compound	space group	case	method	remark	lattice thermal conductivity at 300 K for a defect concentration of 1 × 10¹⁷ cm⁻³ [W/(m K)]	lattice thermal conductivity κL (300 K, 1e18 defects/cm³) [W/(m K)]	lattice thermal conductivity at 300 K for a defect concentration of 1 × 10¹⁹ cm⁻³ [W/(m K)]	phonon thermal conductivity at 300 K and a defect density of 1 × 10²⁰ cm⁻³ [W/(m K)]	lattice thermal conductivity (LTC) with 1 × 10^21 defects/cm^3 at T = 300 K [W/(m K)]
4H-SiC	P63mc	Cl on C's site, 4H polytype, hexagonal (h) C site, charge +3, no free-carrier scattering, averaged over directions	r2SCAN + T-matrix and Boltzmann transport	this method missed its lab check on dopants that give free carriers; the defect's scattering is probably a little low	428	420	366	228	105